Mn2CrSe3 (P63/mcm); r²SCAN; largest atomic moment: 4.36 μB; magnetisation: 0.40 T; lead of parallel spins over the best other order: -103 meV per magnetic atom
rhombohedral ordered MnTe0.5Se0.5 (R-3m, rhombohedral); r²SCAN; largest atomic moment: 4.35 μB; magnetisation: 0.00 T; lead of parallel spins over the best other order: -95 meV per magnetic atom
tetragonal Co1 Ni1 Se2 Tl1 (I-4m2, tetragonal); r²SCAN; largest atomic moment: 1.99 μB; magnetisation: 0.00 T; size of the spin polarisation at Fermi level: 0.0 %; lead of parallel spins over the best other order: -11 meV per magnetic atom
monoclinic F5 Mn2 (C2/m, monoclinic); r²SCAN+U; largest atomic moment: 4.09 μB; magnetisation: 0.00 T; lead of parallel spins over the best other order: -8.4 meV per magnetic atom
trigonal P4 Th2 Y3 (P-3m1, trigonal); r²SCAN+rVV10 (remark: the magnetic order is undecided); largest atomic moment: 0.19 μB; magnetisation: 0.07 T; size of the spin polarisation at Fermi level: 38 %; lead of parallel spins over the best other order: 1.3 meV per magnetic atom
tetragonal Ga4 Mn1 Pd2 (P42/mmc, tetragonal); r²SCAN; largest atomic moment: 3.15 μB; magnetisation: 0.00 T; size of the spin polarisation at Fermi level: 0.0 %; lead of parallel spins over the best other order: -121 meV per magnetic atom
orthorhombic Fe1 O4 Rb3 (Imm2, orthorhombic); r²SCAN+U; largest atomic moment: 2.34 μB; magnetisation: 0.21 T; lead of parallel spins over the best other order: 1.3 meV per magnetic atom
trigonal Co1 I1 Y1 (P-3m1, trigonal); r²SCAN+rVV10 (remark: the magnetic order is undecided); largest atomic moment: 1.64 μB; magnetisation: 0.16 T; size of the spin polarisation at Fermi level: 22 %; lead of parallel spins over the best other order: 0.5 meV per magnetic atom
U4BeSi3 (Pmm2); r²SCAN; largest atomic moment: 1.28 μB; magnetisation: 0.00 T; size of the spin polarisation at Fermi level: 0.0 %; lead of parallel spins over the best other order: -33 meV per magnetic atom
rhombohedral Co2 Cr7 In2 S16 (R3m, rhombohedral); HSE; largest atomic moment: 2.87 μB; magnetisation: 0.54 T
Ca2Tb3GaSi2 (Cmcm); r²SCAN (remark: 4f moments left out; the magnetic order is undecided); largest atomic moment: 0.06 μB; magnetisation: 0.00 T; size of the spin polarisation at Fermi level: 21 %; lead of parallel spins over the best other order: 1 meV per magnetic atom
tetragonal Co3 Fe4 O2 (I4/mmm, tetragonal); GGA-PBE; largest atomic moment: 3.28 μB; magnetisation: 2.23 T; size of the spin polarisation at Fermi level: 67 %; lead of parallel spins over the best other order: 54 meV per magnetic atom
tetragonal Ga1 Ge1 Pd1 Rh1 U1 (P4/nmm, tetragonal); r²SCAN; largest atomic moment: 2.53 μB; magnetisation: 0.00 T; size of the spin polarisation at Fermi level: 0.0 %; lead of parallel spins over the best other order: -94 meV per magnetic atom
NaCaV2O6 (C2/m); r²SCAN (remark: the magnetic order is undecided); largest atomic moment: 0.40 μB; magnetisation: 0.09 T; size of the spin polarisation at Fermi level: 100 %; lead of parallel spins over the best other order: 0.0 meV per magnetic atom
trigonal Ba2 Mn1 O6 Rh1 (P-3m1, trigonal); r²SCAN+U; largest atomic moment: 2.56 μB; magnetisation: 0.00 T; lead of parallel spins over the best other order: -3 meV per magnetic atom
tetragonal Be1 F4 Ti1 (I41/a, tetragonal); r²SCAN+U (remark: the magnetic order is undecided); largest atomic moment: 1.52 μB; magnetisation: 0.39 T; lead of parallel spins over the best other order: 0.0 meV per magnetic atom